Simulation summary

[PBEsol+SOC] Ti2GaN [R3m]: calculated band-gap energy = 0.00 eV
[PET-MAD-S 1.6 (machine-learned potential)] InAl2GaAsBi3 [Pm]: lowest zone-center optical phonon frequency (negative if imaginary) = 27.85 1/cm
[rVV10] IrGe2 [Fm-3m] (remark: doubtful: it includes the strain energy of another functional's geometry): E_form = -0.14 eV atom⁻¹
[HSE06] V10CoNi [C2/m]: DOS near EF (about ±0.4 eV) = 0.779 states/eV per atom